formula  space group  system  theory  result
CdCl2  -  sheet, -1% biaxial strain in its plane  HSE06  theoretical smallest direct gap 5.545 eV
HfGeSi2O8  I-4m2  -  PBE  volume 10 Å³/atom
LiAg6Cd  P4/mmm  -  PET-OMat-S (machine-learned potential)  volume 18 Å³/atom
Sn2GeSiO8  Cmm2  -  PBEsol  electron effective mass 0.23 m_e